Simulation summary

Crystal; Symmetry; Theory; Bulk modulus B0 [GPa]
Cu-Hf compound CuHf; Pm-3m; PBEsol; 142